Calculated properties

Compound; Symmetry; Case; Functional; Remark; Result
a-In-Ga-O (cation ratio In:Ga = 1:5); -; "O atom (bonded to 1 In and 2 Ga; 3.58 Å from the defect) at an O vacancy holding one H (charge +1; as H on metal; the missing O was bonded to 1 In and 2 Ga; nearest metals Ga at 1.9 Å, Ga at 2.1 Å, In at 2.2 Å, Ga at 3.6 Å and Ga at 3.6 Å)"; LAK on r2SCAN geometries; "such values missed their lab check; a learned potential made the glass"; C_Q(¹⁷O) 5.69 MHz
zinc-blende boron monophosphide; -; gold in an interstitial position; HSE; "a lower state may be missing; a charge may not be stable; this method missed its lab check on levels"; "no-phonon line energy for hole trapping by the defect in charge state 0 1.45 eV; relaxation energy for hole capture in charge state 0 0.40 eV; average phonon energy for hole capture in charge state 0 30 meV; Huang–Rhys factor (lower bound) for hole capture in the 0 charge state 13.3; classical activation barrier to radiationless hole capture at a centre of charge 0 0.70 eV; peak photon energy emitted if hole capture by the 0 charge state is radiative 1.05 eV"
α-cristobalite SiO2(101) at a hydroxyl coverage of 4.9 nm⁻² (one OH per silanol Si); -; "reaction O-AsCl2* + H2O → O-AsCl(OH)* + HCl (co-reactant's ligand exchange; following O-H* + AsCl3 → O-AsCl2* + HCl; the grafted As is bonded to one O of the surface), 1.63 nm² cell"; transition-state theory on HSE06-D3(BJ)//r2SCAN+rVV10 with a CCSD(T) cluster correction; "r2SCAN+rVV10 missed its lab check on barriers; a higher saddle may lie on the way"; "log10(k/s⁻¹) from the adsorbed state at 300 °C 2.6; log10(k/s⁻¹) from the adsorbed state at 400 °C 4.0"
4H-carborundum; -; carbon-carbon pair (C(Si)–C(Si)), 4H polytype, charge +1, spin 1/2, on the quasi-cubic site of Si and the quasi-cubic site of Si, about C1 symmetry, nucleus: Si with 4 C at 1.88 to 1.92 Å, 4.29 Å from the atom with the most spin; r2SCAN on HSE06 geometries; -; net spin within the atom's Voronoi cell 0.015 electrons
layered hexagonal (held flat) AlN with Ca on 16.7% of the cation sites and Hf on 16.7% of the cation sites; -; clamped to the wurtzite phase's (0001) plane at +2% biaxial strain, one quasi-random Al32Ca8Hf8N48 cell; GGA-PBEsol; not checked against measurements; "a lattice parameter 3.369 angstrom; cell length c 4.518 angstrom"
aluminium nitride; -; vacancy-silicon pair (Vac(Al)–Si(Al)), charge -2, C1 symmetry, atom: the defect's Si, with 4 N as neighbours; r²SCAN; -; "highest single-atom vibrational wavenumber with all other atoms frozen 638 cm⁻¹; Einstein wavenumber along the intermediate principal axis (all other atoms fixed) 526 cm⁻¹; Einstein wavenumber along the softest principal axis (all other atoms fixed) 504 cm⁻¹"
gaseous CFCl2Br; -; name: bromodichlorofluoromethane; binary-encounter-Bethe (BEB) theory on Hartree-Fock orbitals with an ωB97M-V threshold; this method missed its lab check; maximum total EI cross section 11.7 Å²
a-In-Zn-O (cation ratio In:Zn = 1:5); -; "Zn atom (bonded to 3 O; to 4 O without the defect; 1.76 Å from the defect) at an O vacancy (charge 0; the missing O was bonded to 4 Zn; nearest metals Zn at 1.6 Å, Zn at 1.7 Å, Zn at 1.8 Å, Zn at 2.0 Å and Zn at 3.4 Å)"; HSE06 on r2SCAN geometries; "such values missed their lab check; a learned potential made the glass"; ⁶⁷Zn quadrupolar coupling constant C_Q -30.1 MHz
a-In-Zn-O (cation ratio In:Zn = 1:1); -; O atom (bonded to 1 In and 2 Zn at 1.85 to 2.02 Å), defect-free, quenched sample 6; LAK on r2SCAN geometries; "such values missed their lab check; a learned potential made the glass"; C_Q(¹⁷O) 4.47 MHz
single zinc adatom supported on monolayer PtSe2 in the 1T phase; -; -; r2SCAN+rVV10; -; "shortest distance to an Se atom at the most stable adsorption site 2.72 angstrom; height above the topmost atom of the clean surface at the most stable adsorption site 1.71 angstrom; atoms-in-molecules (AIM) charge at the lowest-energy site 0.35 e; adatom spin moment magnitude (Hirshfeld) at the preferred adsorption site 0.00 Bohr magnetons"
gas-phase ion-pair formation e⁻ + HfCl2(NMe2) → HfCl2⁻ + NMe2⁺ (rearranged) + e⁻; -; -; B2GP-PLYP-D3(BJ)//ωB97X-D3(BJ); not checked against measurements; 0 K thermochemical limit for the reaction 8.59 eV
the reaction SiH2SiH2* → 2 SiH2* on Co/Si-terminated CoSi2(110); -; -; RPBE//rev-vdW-DF2; "the saddle has no imaginary mode on a rigid slab; the barrier may be far too high, as the path may not begin at the reactant's lowest pose"; Ea from the adsorbed reactant 0.93 eV
bare HfO2(-111) in the monoclinic phase; -; reaction NH3 → NH2* + H* (dissociative adsorption), 1.31 nm² cell; r2SCAN+rVV10; -; "new H-O bond length in the product 1.01 angstrom; new N-Hf bond length in the product 2.11 angstrom"
antipolar orthorhombic (Pbca) HfO2 with Y on 3.12% of the cation sites and V on 3.12% of the cation sites; -; stress-free, one quasi-random Hf30YVO64 cell; LDA; not checked against measurements; "min(apc, bpc, cpc) 4.946 angstrom; intermediate edge length of the pseudocubic cell 5.001 angstrom; longest edge of the pseudocubic cell 5.173 angstrom"
second transition state in the aqueous cleavage of the Si-O bond of Si(OH)3-OSn(OH)3 (a cluster model of a silicate of Sn) by HF; -; "3 further explicit waters, etchant at 1 mol/L, associative path; at this point: 2 H transfers"; B3LYP-D4/C-PCM; -; "Si–O_LG distance (LG: leaving group) 1.731 angstrom; imag. freq. (abs. value) 478 cm⁻¹"
interstitial O near the a-Al2O3/a-InGaZnO4 interface; -; 0.5 Å into the amorphous InGaZnO4 from interface 2, bonded to 1 O + 1 Zn at charge +2, bonded to 1 Al + 2 In + 1 Zn at charge -2; HSE; "one site in one model; a metastable level; this method missed its lab check; includes rebonding"; "vertical transition level relative to the a-InGaZnO4 valence band maximum, q = +1 → 0 3.30 eV; lattice relaxation energy following the vertical +1 → 0 transition 1.69 eV; vertical transition level relative to the a-InGaZnO4 valence band maximum, q = 0 → +1 0.22 eV; lattice relaxation energy following the vertical 0 → +1 transition 1.39 eV; total mass-weighted displacement, +1/0 8.4 amu^½ Å"
short-circuited Rh(110)/ZrO2(001)/Rh(110) capacitor with a monoclinic (P21/c) film; -; 8 cation planes thick, clamped to the polar phase's lattice, twofold axis a along the polar phase's long axis, fcc Rh strained to fit the film, abrupt single-domain model; TASK on r2SCAN+rVV10 geometries; not checked against measurements; magnitude of the out-of-plane electric field in the film 0.0 MV/cm
amorphous In-Ga-Zn-O (In:Ga:Zn = 1:3:2); -; "Ga atom (bonded to 4 O; 3.85 Å from the defect) at an O vacancy (charge 0; the missing O was bonded to 2 In and 2 Zn; nearest metals Zn at 1.4 Å, In at 1.8 Å, Zn at 2.3 Å, In at 3.1 Å and Zn at 3.2 Å)"; r²SCAN; "such values missed their lab check; a learned potential made the glass"; "C_Q (e²qQ/h) of ⁷¹Ga 10.4 MHz; electric field gradient asymmetry parameter 0.87"
the gas-phase dissociation InH(NMe2)2⁺ → InH(NMe2) + NMe2⁺ (rearranged); -; -; ωB97M-V//ωB97X-D3(BJ); not checked against measurements; D(0 K) 1.12 eV
extra yttrium atom in amorphous hydrogenated silicon carbide (a-SiC:H) with H content of 42%; -; mean over cells' lowest sites; r²SCAN; "not checked against measurements; the glass is a bond-switching model; charge or spin leaves the guest in some cells"; (+1/0) CTL above the VBM 1.75 eV
anatase TiO2:Al (2 Al replacing Ti, 1 O vacancy, 8-formula-unit cell); -; lowest arrangement found, (001) film at -2% biaxial strain, space group P1, the ideal anatase cell's axes a ≤ b; LDA; "the same calculation in r2SCAN+rVV10 missed its lab check; the anatase cell may be better seen as another phase, as it has trigonal-prismatic sites; the anatase cell is partly reconstructed; functionals give different forms of the anatase cell; r2SCAN+rVV10 missed a lab check of how strain shifts anatase's soft mode"; frequency of the soft mode polarized along a 328 cm⁻¹
Zn2SiO4 with an amorphous structure; -; reaction Si-O + H2 → Si-H + H-O of one molecule with one Si-O bond, at one 1.6 Å bond picked as typical, with the attacked Si bonded to 4 O, and the leaving O to 1 Si and 2 Zn at angles of 96° and 149° to the bond, with the molecule beside it, before it reacts; r2SCAN+rVV10; a learned potential made the glass; "Si–O distance (attacked atom to leaving atom) 1.60 angstrom; separation between the Si under attack and the incoming molecule's attacking H 3.30 angstrom; interatomic distance between the reacting molecule's attacking H and the migrating H 0.75 angstrom; O(leaving)–H(transferred) distance 2.23 angstrom"
clean Ni(111); -; ordered monolayer of the amine C12H27N (R-NH2 → RNH2*, R = dodecyl), 5.5 molecules per nm², 2 per cell; BEEF-vdW on rev-vdW-DF2 geometries; "this kind of calculation missed its lab check; such changes were mostly too negative"; work function difference (coated minus uncoated) -3.34 eV
oxygen vacancy near the interface of silicon (001) with Al2O3; -; 2.3 Å into the amorphous Al2O3 from interface 2, the lower (001) face of Si against Al2O3, at a site bonded to 3 Al; r²SCAN; "one site in one model; shallow levels aren't counted; a lower structure may be missing"; thermodynamically stable charge state across the entire band gap of Si 2 e
hydroxylated MgO(111) surface carrying 13.1 bridging OH groups per nm²; -; etch step *Mg + *OH + HF(g) + HF(g) → *Mg-F + HF(g) + H2O(g) (HF turning OH into H2O, with a second HF as the proton's relay), 0.91 nm² cell; rev-vdW-DF2//r2SCAN+rVV10; not checked against measurements; rxn energy (sep. reactants → sep. products, best site found) -0.92 eV
heavily tin-doped AlP (F-43m, 1.5×10²¹ dopant atoms/cm³ on 6.25% of the aluminum sites); -; periodic array of neutral dopants, at the undoped r2SCAN lattice, no spin-orbit coupling; LAK on r2SCAN geometries; the same calculation in HSE06 missed its lab check; theoretical change in Eg with doping (host-like valence edge to host-like conduction edge) -0.027 eV
free-standing (101) slab of polar orthorhombic (Pca21) Hf0.5Zr0.5O2 with 8 cation layers; -; polar axis c, Hf and Zr in alternate planes, with 1 × (O replaced by 2 F) on each face per 37 Å² cell; LDA on r2SCAN+rVV10 geometries; "not checked against measurements; includes the effect of the field from its faces' net charge; the bare film is only metastable; it may have no barrier to the lower form; only metastable"; reaction energy relative to the bare film per O replaced by 2 F, consuming HF and releasing H2O (negative if favorable) -3.215 eV
orthorhombic (Pca2_1) Hf0.5Zr0.5O2(001) ferroelectric capacitor with Ta-terminated TaN(111) electrodes at zero bias; -; 8 cation planes thick, ordered alloy, rock-salt TaN strained to fit the film, abrupt single-domain model, polarization counted from cubic fluorite, with 1/2 O removed and 1/2 F added for each outermost cation at its top interface, polarized away from the top interface; spin-polarized r2SCAN+rVV10 on geometries relaxed without spin; "not checked against measurements; an electrode reconstructed in the reference capacitor; includes any change in the interface's reconstruction"; energy change from the stoichiometric interface (relative to O2 and F2 at 0 K, uncorrected) 0.83 eV per O replaced
reaction NiCp(NO)* → Ni(cyclo[CCHCHCHCH])(NO)* + H* on Si-terminated NiSi2(111) precovered with 7.8 Cl per nm²; -; 1.15 nm² cell; harmonic transition-state theory on RPBE//rev-vdW-DF2; "an adsorbed state may be short-lived; the surface itself rearranges; the layer rearranges into a higher form than its reference, and a lower one may exist; may be too fast, as any rise to the separated fragments isn't counted; the reactant is unbound in this method, so this means little"; "base-10 logarithm of the forward reaction rate constant in s⁻¹ at 200 °C -26.3; base-10 logarithm of the forward reaction rate constant in s⁻¹ at 300 °C -19.7; base-10 logarithm of the forward reaction rate constant in s⁻¹ at 400 °C -15.0"
C on O's site near the interface of amorphous HfO2 on amorphous InGaZnO4; -; 3.1 Å into the amorphous InGaZnO4 from interface 1; r²SCAN; "one site in one model; one charge is only metastable; the glass itself may hold the carrier; includes a wider rearrangement of the stack; an unsure charge correction; its depth differs with its charge; the same calculation in HSE06 missed its lab check"; "+6/+4 CTL referenced to the VBM of amorphous InGaZnO4 2.44 eV; +6/+2 CTL referenced to the VBM of amorphous InGaZnO4 2.18 eV"
niobium monoarsenide; I41md, tetragonal; unsupported 2.95-nm-thick nanosheet with (001) faces, made, 20 atomic layers, unlike faces with the top one Nb-terminated, 300 K, current along the less conductive in-plane <100> axis; RPBE on rescaled r2SCAN geometries; not checked against measurements; "width-normalised ballistic conductance for a chemical potential shift of -0.2 eV 12.0 G₀/nm; width-normalised ballistic conductance for a chemical potential shift of -0.1 eV 10.1 G₀/nm; width-normalised ballistic conductance for a chemical potential shift of +0.1 eV 5.75 G₀/nm; width-normalised ballistic conductance for a chemical potential shift of +0.2 eV 7.02 G₀/nm"
W in place of Cu at the θ-CuAl2(001) (Al-terminated)/TiN(001) coincidence interface; -; most stable site, one solute atom per 0.72 nm², matched at 1:4 surface cells, rotated by 0°, TiN strained by 0.3% and 0.3%; r²SCAN; an idealized interface, with no sites tried inside the TiN; "nearest Al neighbor distance of the W solute 2.51 angstrom; nearest Cu neighbor distance of the W solute 2.56 angstrom; nearest Ti neighbor distance of the W solute 3.35 angstrom; Bader charge of the W solute -4.43 e; Hirshfeld magnetic moment of the W solute 0.00 Bohr magnetons; V_Vor(W solute) 13.6 Å³"